At the r2SCAN+U level, BaSr2Mn2Si4O14 (space group C2) shows a bulk modulus K of 107 GPa.
According to r2SCAN+rVV10, Sc4Ru2CdZn (space group P4/mmm) has a bulk modulus K of 111 GPa.